r2SCAN predicts that Sc5ZrNi4 (P4/mmm, No. 123) has a Sc 3d partial density of states at the Fermi level per eV per Sc atom of 0.58, a Zr 4d partial density of states at the Fermi level per eV per Zr atom of 1.22 and a Ni 3d partial density of states at the Fermi level per eV per Ni atom of 0.41.